First-principles data

- Hf₂AlC MAX phase(101̄0) slab, 14.0 Å thick film: TM (remark: doubtful: it includes the strain energy of another functional's geometry) surface energy 2.81 J/m²